{"formula": "InNY2", "sg": "Cmcm", "case": "(001) slab, film thickness 4.8 Å", "xc": "DFT-HSE06", "average DOS within approximately ±0.2 eV of the Fermi level [states/eV per atom]": 0.371}
{"formula": "Ni7Pt3", "sg": "Pmm2", "case": "(110) slab, film thickness 6.3 Å", "xc": "DFT-r2SCAN", "surface energy γ [J/m2]": 1.84}
{"formula": "AlGa2Ru3", "case": "(010) slab, roughly 13 Å in thickness, a {110} face of the cubic parent, outermost gallium substituted with germanium", "xc": "DFT-PBEsol", "average DOS within approximately ±0.2 eV of the Fermi level [states/eV per atom]": 0.848}
{"formula": "C2Hf2N5Ti5", "sg": "C2/m", "case": "neutral vacant Hf site, 42 atoms per supercell", "xc": "r2SCAN+SOC", "average DOS within approximately ±0.4 eV of the Fermi level [states/eV per atom]": 0.291}